Calculated properties

Calculations on the fragmentation of surface-bound CH2CC into surface-bound CH2C and a carbon adatom on the (001) face of beta-Mo2N terminated by molybdenum and nitrogen with harmonic transition-state theory on rev-vdW-DF2 (remark: this method missed its lab check on barriers) yield a log10 of the reverse rate constant in s⁻¹ at 300 °C, per site at unit coverages of -7.3. With harmonic transition-state theory on optB88-vdW//rev-vdW-DF2, we obtain for scission of surface-bound Al(CH3)I into surface-bound AlI and CH3 on Mo(321) (remark: the same calculation in rev-vdW-DF2 missed its lab check on barriers; no saddle, as the path falls straight to the products; a reactant or product has no intact minimum) a log10 of the reverse rate constant in s⁻¹ at 300 °C, per site at unit coverages of 3.2.